| crystal | symmetry | theory | remark | hole mass (harmonic mean over directions) [m_e] |
|---|---|---|---|---|
| ordered Rb0.75K0.25H | Cmmm, #65 | AM05 | doubtful | 0.958 |